Simulation summary

formula, symmetry, system, theory, remark, result
non-crystalline InGaZnO₄, -, "Zn atom (bonded to 4 O; 2.91 Å from the defect) at interstitial H (charge -1; as H on metal; nearest metals Ga at 1.6 Å, Ga at 2.6 Å, In at 2.7 Å, Zn at 2.9 Å and Ga at 3.0 Å)", HSE06 on r2SCAN geometries, such values missed their lab check; a learned potential made the glass; usually not the lowest form at this charge, quadrupole coupling C_Q of ⁶⁷Zn -22.7 MHz
amorphous SiO₂ with 4.1 OH per 100 Å² of surface, -, "reaction [C4H9O3P]H* + HfCp2Me2 → [C4H9O3P]Hf(C5H5)2Me* + CH4 (HfCp2Me2 = bis(cyclopentadienyl)dimethylhafnium) at a full inhibitor layer of butylphosphonic acid (bound by BuPO3H2 + OH* → PC4H10O3* + H2O; 3.4 per nm²), less one molecule per cell,, surface cell area 1.45 nm²", r2SCAN+rVV10, not checked against measurements; one patch of a glass that a learned potential made; the slab has a lower form, transition-state energy (relative to the separated reactants) -0.14 eV; activation barrier (from the adsorbed state) 0.66 eV; reaction energy (from the separated reactants to the adsorbed products) -2.87 eV; reaction energy (from the separated reactants to the separated products) -2.59 eV
hexagonal ruthenium (Ru), "P6₃/mmc, #194", "hop of a single Nb impurity into an adjacent Ru vacancy, jump vector (1, 1, 0) in fractional coordinates, jump length 2.7 Å", r2SCAN, not checked against measurements, energy barrier 1.45 eV
amorphous HfO2 with 6.7 OH per nm², -, "C atom (bonded to 3 H and C; one of 2 alike) of intact adsorbed AlMe2(OiPr), coverage 0.84 per nm²", PBEsol ΔSCF on r2SCAN+rVV10 geometries, "its lab check passed, but had no case like this; one small patch, and a learned potential made the glass", "core-level C 1s binding energy (from the vacuum level of the adsorbate-free surface, calibrated to one measured line) 289.16 eV"